A selenium substitutional on sulfur (Se_S) (site 2 of 2) in MgCd₂S₃ in Immm, orthorhombic (sublattice concentration 1/15) was studied in r2SCAN, where its substitution energy E_sub equals 0.3 eV.